## TlAl3P4 (space group P3m1)
HSE06 results
calculated smallest direct gap: 1.788 eV
hole mass (harmonic mean over directions): 0.311 m_e
shear modulus (Hill average): 43.58 GPa
Young's modulus (Hill average): 111.0 GPa
elastic constant C11: 144.0 GPa
elastic constant C12: 55.68 GPa

## CsCl-type H4NF, strained +3% in shear between [110] and [001]
SCAN0 results
calculated smallest direct gap: 10.15 eV
energy relative to the unstrained cell: 0.437 meV/atom
shear stress: 0.780 GPa